According to HSE, K3Al2V3O12 (space group Ia-3d) has a theoretical bandgap energy of 4.87 eV.
According to r²SCAN, La4OsI4 (space group C2/c) has a theoretical bandgap energy of 0.48 eV.
At the r²SCAN level, MgLi4Sb2 (space group R3m, No. 160) shows a theoretical bandgap energy of 1.21 eV.
At the HSE level, TaScS4 (space group P2/c, No. 13) shows a theoretical bandgap energy of 1.58 eV.
Measurements on In2ZnTe4 (I-4) find a band gap of 1.4 eV (indirect, photoconductivity). According to DD-r2SCANH with spin-orbit coupling, defect chalcopyrite In2ZnTe4 has a theoretical bandgap energy of 1.64 eV.
At the GW (G0W0@r2SCAN) level, GaSbO4 (space group Cmmm, No. 65) (start: r²SCAN) shows a theoretical bandgap energy of 3.64 eV.
According to r2SCAN+rVV10, CrSeI (space group F-43m, No. 216) has a theoretical bandgap energy of 1.04 eV.
According to HSE, K6ZnS4 (space group P63mc) has a theoretical bandgap energy of 3.00 eV.